First-principles data

ordered Sc0.5Al0.5N (P2/m), aluminum-site cadmium (site 2 of 2), 1 out of 6 by WC (remark: doubtful) => total spin magnetic moment of the cell 0.479 μ_B, largest on-site spin moment 0.062 μ_B
TiTa5 (P21/m), (010) surface, 9.2 Å film by HISS => theoretical VBM–CBM gap 0.00 eV
Li2BaCaP2 (P-3m1), (11-20) surface, 4.4 Å film by HSE06 => theoretical direct band gap 1.260 eV
Cu2SiS3(100) slab (Cmc21), d_slab = 5.4 Å by LDA (remark: doubtful: it includes the strain energy of another functional's geometry) => specific surface energy 0.42 J/m2
Ga2AlP3 (C222) by HSE06 => harmonic mean of the directional hole effective masses 0.269 mₑ
PtPd3In4 (R3), neutral palladium interstitial, 32-atom host supercell, chemical potentials taken from the elemental phases by r2SCAN => E_form 2.10 eV
ordered Hf0.5Zr1.5Pd (P4mm) by r2SCAN+rVV10 => DOS within ~0.2 eV of E_F 0.657 states/eV per atom
ZnTa2N4 (I41/amd), Li substituting for Zn, 1 in 4 by OFR2 (remark: doubtful) => total spin magnetic moment of the cell 0.323 μ_B, largest on-site spin moment 0.024 μ_B